At the DFT-r2SCAN level, AgAl3Ti2 [P3m1] shows a product of resistivity and electron mean free path along the c direction of 19.51 10⁻¹⁶ Ω m².

According to DFT-r2SCAN, Co2HfSi2 [I4/mmm] has a product of resistivity and electron mean free path along the c direction of 8.517 10⁻¹⁶ Ω m².